{"compound": "CH3O adsorbed on Ir(211) precovered with 9.1 CO per nm²", "system": "1.09 nm² cell", "method": "rev-vdW-DF2", "net Bader charge of the adsorbate [e]": -0.33, "work function change upon adsorption, ΔΦ [eV]": -0.39, "highest harmonic vibrational frequency of the adsorbate [cm-1]": 3083}
{"compound": "reconstructed clean β-Si3N4(0001)", "system": "one impact of a neutral 25 eV O atom, normal impact, 0.1 Å off the highest Si site, straight-line path 0.10 Å from an Si 0.6 Å beneath the top and 1.66 Å from an N at the top, slab temperature 0 K, depth zero at the host's top atom, positive beneath and negative above it", "method": "r2SCAN molecular dynamics", "remark": "one trajectory, not a mean", "ΔE_pot at 28.7 fs [eV]": 10.68, "ΔE_pot at 39.3 fs [eV]": 15.86, "ΔE_pot at 49.4 fs [eV]": 16.17, "ΔE_pot at 90 fs [eV]": 14.89, "ΔE_pot at 214.1 fs [eV]": 9.26}
{"compound": "zincblende GaP", "space_group": "#216", "system": "H in an interstitial position neighboring Mg replacing Ga, charge 0, Cs symmetry, local vibrational mode: the highest of 6, mainly a stretch of P-H", "method": "DFT-r2SCAN", "remark": "the cell may be too small; rough, as the stretch pulls hard on its neighbours", "harmonic frequency shift on replacing the defect's hydrogen with deuterium [cm-1]": -717.2, "ratio of harmonic wavenumbers before and after replacing the H atom in the defect with deuterium": 1.396}
{"compound": "one monolayer of SnGeTe2 in the SnS structure type, oriented with Ge,Te above and Sn,Te below", "system": "relaxed from a polar initial structure", "method": "HSE06 on r2SCAN+rVV10 geometries", "remark": "not checked against measurements", "valence band maximum relative to the vacuum above, at 0.80 of the way from Γ to X [eV]": -4.575, "conduction band minimum relative to the vacuum above (at 0.12 of the way from Y to S) [eV]": -3.400}
{"compound": "B diffusion along the Σ13 (31-40)[0001] symmetric tilt grain boundary in hcp Ru", "method": "DFT-r2SCAN", "remark": "this method missed its lab check", "[0001] diffusion activation energy, migration plus any defect formation [eV]": 1.13, "[5-720] diffusion activation energy, migration plus any defect formation [eV]": 2.30, "activation energy difference relative to bulk diffusion, along the easiest direction [eV]": -0.62, "minimum Q_gb plus segregation energy, relative to lattice diffusion [eV]": -2.43}
{"compound": "O-site F dopant in low-density a-InGaZnO4 (5.24 g/cc)", "system": "on a threefold-coordinated O site with Ga (1.82, 1.89 Å) and Zn (2.03 Å) neighbors in the pristine host", "method": "DFT-r2SCAN", "remark": "a learned potential made the glass; not checked against measurements; one site in one model", "Fermi level, counted upwards from the conduction band minimum, at which the ion takes two electrons and parts into a neutral O vacancy and a distant ion (charge +1) [eV]": 0.63}
{"compound": "isolated Ir adatom at the B-type step (triangular microfacet) on Ag(111)", "method": "RPBE", "remark": "the same calculation in r2SCAN+rVV10 missed its lab check on barriers; the adatom is metastable, as it's lower once it enters or rearranges the surface; functionals disagree on its spin", "upper-terrace diffusion barrier (hopping) [eV]": 0.093, "activation energy for adatom hopping along the foot of the step [eV]": 0.473, "step-down diffusion barrier via the hopping mechanism, relative to the upper-edge site [eV]": 0.630, "Ehrlich–Schwoebel barrier for hopping (step-descent saddle energy minus terrace saddle energy) [eV]": 0.537, "activation energy for step descent via the exchange mechanism, starting at the upper edge [eV]": 0.058, "Schwoebel barrier for exchange at the step edge (descent saddle less terrace saddle) [eV]": -0.035}
{"compound": "gaseous AlMe2(SH)", "system": "name: dimethyl(sulfanyl)aluminium", "method": "binary-encounter-Bethe (BEB) theory on Hartree-Fock orbitals with an ωB97M-V threshold", "remark": "this method missed its lab check", "peak electron-impact total ionization cross section (TICS) [Å²]": 12.9}